Formula; Space group; Case; Theory; Result
CoInIrS4; No. 8; -; r²SCAN+rVV10; "density 6.32 g/cm³; energy above the convex hull of competing phases 48 meV atom⁻¹; cohesive energy 4.49 eV/atom"
Ni7Fe22O40; P2; -; r²SCAN+U; "density 5.17 g/cm³; energy above the convex hull of competing phases 25 meV atom⁻¹"
ordered Sc0.25Ga0.75N; No. 31; spin polarisation off; r²SCAN; "density 5.59 g/cm³; cohesive energy 4.92 eV/atom"
ThCo; No. 141; -; r²SCAN; "density 11.82 g/cm³; energy above the convex hull of competing phases 11 meV atom⁻¹; cohesive energy 5.49 eV/atom; density of states at the Fermi level 0.73 per eV per atom"